clean Si(001)-(2×1) surface, band of the rock of SiH2 bonded to Cl and Ge (one mode per cell) at the reacting site after the step SiH3Cl(g) → SiH2Cl* + H* (at neighbouring atoms of two dimers in one row (bare Si and bare Ge)), 2.4 nm² cell | r²SCAN+rVV10 (remark: the product may have lower forms) | harmonic vibrational wavenumber ν̃: 476 cm^-1 | vibrational wavenumber in the harmonic approximation with hydrogen exchanged for deuterium: 366 cm^-1
an O vacancy in amorphous In-Sn-Zn oxide (In:Sn:Zn = 3:1:2), Fermi level at the conduction band minimum, against ½O2 | DD-PBE0 (remark: a learned potential made the glass; not checked against measurements) | formation energy spread (1σ) over sites at charge +2: 0.53 eV
monoclinic zirconium(IV) oxide, niobium-scandium pair (Nb_Zr–Sc_Zr), charge +1, spin 1/2, about C1 symmetry, nucleus: Zr with 7 O at 2.04 to 2.27 Å, 2.18 Å from the atom with the most spin | DD-PBE0 on HSE06 geometries (remark: a lower, rearranged state exists; the sign means little, as η is near 1) | e²qQ/h (⁹¹Zr): 11.4 MHz
single Cu adatom on Al(111) with Bi in a quarter of its top layer | r²SCAN+rVV10 (remark: this method missed its lab check on metal adatoms; the adatom is metastable, as it's lower once it enters or rearranges the surface; the adatom is partly embedded, or the surface buckles under it; the added element's arrangement is assumed) | energy change on adsorbing an isolated atom on the surface (negative if bound): -3.417 eV
clean β-Si3N4(0001) surface, C atom (in C6H14NSi; bonded to 3 H and C; one of 2 alike) of reacted SiH3(NiPr2) (split into C6H14NSi (on N and Si), H (on Si) and 2 × H (on N)), coverage 0.67 per nm² | r²SCAN on r²SCAN+rVV10 geometries (remark: the surface is metastable, as it has a lower form; other products may be lower) | C Bader charge (ground state): -0.03 e | Bader charge on core-ionised C, counting the hole's positive charge: -1.09 e | adsorbate Bader electron gain in the core-hole state (overstates charge transfer): 0.17 | spread of the C 1s initial-state shifts across like atoms (highest minus lowest): 0.13 eV
cubic boron nitride (BN) (F-43m), carbon-silicon pair (C_B–Si_B), charge +1, spin 1/2, about Cs symmetry, nucleus: C with 3 N at 1.45 Å, part of the defect and with the most spin | r²SCAN on HSE06 geometries (remark: this charge is never the stable one; in a test radical the isotropic part was over 25% off the all-electron value) | ¹³C Fermi contact term a: 228 MHz | ¹³C anisotropic hyperfine parameter b (A∥ = a + 2b): 83.5 MHz
the gas-phase protolysis TaCl5 + HBr → TaBrCl4 + HCl | CCSD(T)//ωB97X-D3(BJ) (remark: the same calculation in ωB97M-V missed its lab check on activation energies; its basis overbinds saddles with such heavy atoms, so the barrier is probably too low) | activation enthalpy at 298 K relative to the separated reactants on the singlet surface: 13.2 kJ/mol
polar orthorhombic (Pca21) Hf0.75Zr0.25O2 with Mg on 3.12% of the cation sites and compensating vacancies on 1.56% of the O sites, stress-free, one quasi-random Hf23Zr8MgO63 cell, single domain, axis 1 the long one and 3 along the polarization as counted from fluorite | HSE06 (remark: not checked against measurements) | elastic constant C11: 355 GPa | elastic constant C22: 403 GPa | elastic constant C33: 404 GPa | elastic constant C23: 129 GPa | elastic constant C13: 101 GPa | elastic constant C12: 134 GPa